First-principles data

## La4Ge4O5N6 (P2_13, no. 198)
DFT (PBEsol) results
bulk elastic modulus: 101 GPa

## Ca6Sc2O9 (2-1-12) (P-31m, no. 162)
DFT (r2SCAN) results
surface energy: 0.76 J m⁻²

## CuInSiS4 (Cmcm, no. 63)
r²SCAN+rVV10 results
bulk elastic modulus: 85 GPa

## Ca3Al2Hf2SiO12 (I4_122, no. 98)
DFT (r2SCAN) results
modulus of rigidity (G): 80 GPa
E-modulus: 202 GPa

## Cs2InAlF6 (Fm-3m, no. 225)
hybrid DFT (HSE06) results
ΔEf: -3.01 eV atom⁻¹

## Sr2Ru2O7 (Fd-3m)
DFT (r2SCAN) results
density ρ: 5.71 g/cm³
energy relative to the most stable decomposition products: 81 meV atom⁻¹
cohesion energy: 5.17 eV atom⁻¹
total density of states (TDOS) at EF: 0.22 per eV per atom

## Li2In3GaAs2Te2Se2 (P-4m2)
r²SCAN+rVV10 results
bulk elastic modulus: 41 GPa

## CoGaS3 (P-3m1, no. 164)
r²SCAN+rVV10 results
theoretical direct band gap: 0.94 eV

## KNi8Be4P3 (P4/mmm, no. 123)
DFT (r2SCAN) results
bulk elastic modulus: 95 GPa

## HfTi2O6 (Pbcn, no. 60)
r²SCAN+U results
modulus of rigidity (G): 74 GPa
E-modulus: 192 GPa

## ZnMoN2 (P63mc)
r²SCANh results
ΔEf: -0.42 eV atom⁻¹

## Ca3O(CO4) (Cmcm, no. 63)
DFT (r2SCAN) results
volume: 11.4 Å3/atom

## TlSrBr2Cl (Cmcm, no. 63)
r²SCAN+rVV10 results
volume: 33.1 Å3/atom

## spinel cobalt(IV) oxide
DFT (r2SCAN) results
theoretical band gap: 0.00 eV

## K3Ag3Bi2 (R-3m)
DD-r²SCANH with spin-orbit coupling results
theoretical band gap: 1.44 eV

## Mg3Sc6Hf2Te16 (R3m)
r²SCAN+rVV10 results
modulus of rigidity (G): 16 GPa
E-modulus: 43 GPa

## kirchhoffite (CsSi2BO6)
DFT (r2SCAN) results
density ρ: 3.57 g/cm³
energy relative to the most stable decomposition products: -35 meV atom⁻¹
cohesion energy: 6.18 eV atom⁻¹

## HfMo2N4 (Pnnm)
DFT (r2SCAN) results
total magnetic moment per atom: 0.00 μB per atom

## Mg3Cu2 (310) (P4_132, no. 213)
DFT (r2SCAN) results
surface energy: 1.02 J m⁻²

## Hg4CdSe5 (I-4m2, no. 119)
r²SCAN+rVV10 results
ΔEf: -0.33 eV atom⁻¹

## Si2H2S3 (Pnma, no. 62)
HSE06+D3 results
theoretical direct band gap: 4.57 eV
density ρ: 2.05 g/cm³
energy relative to the most stable decomposition products: 29 meV atom⁻¹

## Ba16Hf8S35 (C2, no. 5)
hybrid DFT (HSE06) results
theoretical band gap: 1.04 eV

## Mo5Al13 (001) (C2/m, no. 12)
DFT (r2SCAN) results
surface energy: 2.09 J m⁻²

## Ba2CeYTi2N6 (P-1, no. 2)
DFT (r2SCAN) results
ΔEf: -1.60 eV atom⁻¹